Simulation summary

| Formula | Symmetry | System | Method | Remark | Result |
|---|---|---|---|---|---|
| Rh | #225 | vacancy-mediated iridium diffusion, substituting for Rh, as a complex with a vacant Rh site | RPBE on r2SCAN geometries | the same calculation in r2SCAN missed its lab check on differences between solutes | activation energy of diffusion with equilibrium vacancies 3.83 eV; activation energy of diffusion at a fixed vacancy concentration 2.07 eV |
| TaN | #187 | freestanding [2-1-10]-oriented nanowire, 0.61 nm in diameter,, wire stoichiometry Ta4N4, 8 atoms in the 1D unit cell | RPBE on rescaled r2SCAN geometries | this method missed its lab check on elements' work functions | work function 4.16 eV |
| Ta | Im-3m | in tension along [210], other stresses relaxed | DFT-PBEsol | not checked against measurements | engineering tensile strain at the peak stress 17.5 % |
| amorphous multicomponent oxide with In, Ga and Zn cations in a mole ratio of 1:2:1 | - | Ga atom (bonded to 4 O at 1.83 to 1.89 Å) (the higher in coupling of 2 such), pristine structure from quench run 2 | LAK on r2SCAN geometries | such values missed their lab check; a learned potential made the glass | quadrupole coupling C_Q of ⁷¹Ga 19.2 MHz |
| Ru(0001) (clean surface) | - | Cl atom (bonded to 3 Ru of the surface) of reacted Si(nPr)Cl3 (split into C3H7Cl2Si (on Ru) and Cl (on Ru)), adsorption density 0.99 nm⁻² | r2SCAN+rVV10 | other products may be lower | shortest bond length Cl-Ru (to the surface) 2.47 Å; longest bond length Cl-Ru (to the surface) 2.49 Å; height above the adsorbate-free surface's top heavy atom 1.9 Å |
| β-Ga2O3 | - | indium–vacancy defect pair (In_Ga–V_O), charge 0, on the O site with 3 Ga at 1.84 to 1.94 Å and the Ga site with 4 O at 1.84 to 1.87 Å, atom: Ga with 3 O at 1.86 to 1.91 Å and 1 In at 2.56 Å, 1.7 Å from the defect | PBEsol ΔSCF on r2SCAN geometries | such values missed their lab check, which had only other elements | core-level Ga 2p binding-energy shift (relative to the same site in the perfect crystal) -0.30 eV; core-level Ga 2p binding-energy shift (relative to the mean over Ga's sites in the perfect crystal) -0.23 eV |
| β-Si3N4 | #176 | tin incorporated on the silicon sublattice, in the q = -2 charge state | DFT (r2SCAN) | such values missed their lab check | initial-state N 1s binding-energy shift from the perfect crystal (mean over 3 atoms 1.8 Å from the defect's centre) -1.95 eV; initial-state N 1s binding-energy shift from the perfect crystal (one atom 2.7 Å from the defect's centre) -3.36 eV; initial-state Si 2p binding-energy shift from the perfect crystal (mean over 2 atoms 2.9 Å from the defect's centre, the lower in value of 2 sorts there) -1.23 eV; initial-state Si 2p binding-energy shift from the perfect crystal (mean over 2 atoms 2.9 Å from the defect's centre, the higher in value of 2 sorts there) -1.15 eV; initial-state N 1s binding-energy shift from the perfect crystal (one atom 2.9 Å from the defect's centre) -0.68 eV; initial-state Si 2p binding-energy shift from the perfect crystal (mean over 2 atoms 3.0 Å from the defect's centre) -1.17 eV |
| HfO2 (monoclinic, (001) orientation) on SiO2 (amorphous) | - | O vacancy (charge 0; 1.5 Å into the monoclinic HfO2 from the interface; nearest its centre are Hf at 2.0 Å, Hf at 2.1 Å and Hf at 2.3 Å) in a stack | PBEsol on HSE06 geometries | atoms' shifts narrowly missed their lab check; one small model of the interface | initial-state O 1s binding-energy shift caused by the defect (mean over 3 atoms 3.0 Å from the defect's centre) 0.04 eV; initial-state O 1s binding-energy shift caused by the defect (one atom 3.1 Å from the defect's centre) 0.01 eV; initial-state O 1s binding-energy shift caused by the defect (one atom 3.2 Å from the defect's centre) 0.03 eV; initial-state O 1s binding-energy shift caused by the defect (one atom 3.3 Å from the defect's centre) -0.03 eV; initial-state O 1s binding-energy shift caused by the defect (mean over 2 atoms 3.5 Å from the defect's centre) 0.03 eV; initial-state Hf 4f binding-energy shift caused by the defect (one atom 3.5 Å from the defect's centre) 0.01 eV |
| Ge(111), with one H on each top Ge atom | - | etch step (*Ge)3GeH + HF(g) + H2O(g) → (*Ge)3GeF + H2(g) + H2O(g) (HF replacing H, with H2O as the proton's relay), 1.25 nm² cell | RPBE//r2SCAN+rVV10 | r2SCAN+rVV10 missed its lab check on barriers | activation barrier (from the adsorbed state) 1.46 eV; transition-state energy (relative to the separated reactants) 1.29 eV; reverse barrier (from the adsorbed products) 1.69 eV |
| a-SiO2 with an OH site density of 4.1 sites/nm² | - | reaction O-H* + Ru(EtCp)(NC4H4) → O-Ru(EtCp)* + pyrrole (Ru(EtCp)(NC4H4) = (ethylcyclopentadienyl)(pyrrolyl)ruthenium) at a full inhibitor layer of bis(dimethylamino)dimethylsilane (bound by SiMe2(NMe2)2 + H* → SiC4H12N* + C2H7N; 2.1 per nm²), less one molecule per cell,, lateral cell area 1.45 nm², under 10 Pa of gas | transition-state theory on optB88-vdW//r2SCAN+rVV10 | not checked against measurements; no saddle was found; one patch of a glass that a learned potential made; the products lie above the transition state; the reference layer relaxed to a lower form; the slab has a lower form; with estimated vibrations | log10 of the reaction probability per collision (250 °C) -8.4 |
| amorphous In-Ga-O with In:Ga = 2:1 | - | O atom (bonded to 3 In and 1 Ga at 1.95 to 2.39 Å), pristine structure from quench run 2 | DFT (r2SCAN) | such values missed their lab check; a learned potential made the glass | quadrupole coupling C_Q of ¹⁷O 2.63 MHz; field-gradient asymmetry η 0.59 |
| HfO2 with the monoclinic P21/c structure, Sc acceptors on 6.25% of the cation sublattice, O-site vacancies (1.56%) providing charge compensation | - | Hf30Sc2O63 SQS supercell, one configuration, matched to the polar phase's (111) plane at -2% biaxial strain, own lowest-energy orientation | HSE06 on r2SCAN+rVV10 geometries | not checked against measurements; the monoclinic phase is strongly distorted | calculated band gap (counting any defect levels) 5.40 eV |
| superlattice built from repeated rutile TiO2/SiO2 (001) bilayers | - | 1 and 3 cation planes in turn, stress-free, space group Cmmm, the ideal rutile cell's axes a ≤ b | DFT (LDA) | the same calculation in r2SCAN+rVV10 missed its lab check; undoped rutile TiO2 comes out much too soft | soft-mode frequency along a 139 cm-1; soft-mode frequency along b 139 cm-1; soft-mode frequency along c 297 cm-1; soft-mode share of the ionic permittivity along a 0.46; soft-mode share of the ionic permittivity along b 0.46; soft-mode share of the ionic permittivity along c 0.12 |
| 4H-SiC | - | aluminum–hydrogen defect pair (Al_Si–H_i), 4H polytype, charge -1, spin 1/2, on the quasi-cubic site of Si, about Cs symmetry, nucleus: Al with 4 C at 1.97 to 1.99 Å, part of the defect, 2.38 Å from the atom with the most spin | PBEsol on HSE06 geometries | this charge is never the stable one | quadrupole coupling eQVzz/h of ²⁷Al -1.27 MHz; net spin on the atom (in its Voronoi cell) 0.009 electrons |
| CH3N(CH3)CH2CHN(CH3)CH3* + O* → CH3N(CH3)CHCHN(CH3)CH3* + OH* on Co(0001) | - | - | rev-vdW-DF2 | not checked against measurements | reaction energy (each species adsorbed separately) 0.02 eV |
| InGaZnO4 in the amorphous state | - | Ga atom (bonded to 4 O; 3.94 Å from the defect) at an O vacancy holding one H (charge +1; as H on metal; the missing O was bonded to 1 In, 1 Ga and 2 Zn; nearest metals Ga at 1.9 Å, In at 2.3 Å, Zn at 2.6 Å, Zn at 3.1 Å and In at 3.6 Å) | HSE06 on r2SCAN geometries | such values missed their lab check; a learned potential made the glass; includes a lasting rearrangement of the glass | quadrupole coupling C_Q of ⁷¹Ga 18.7 MHz |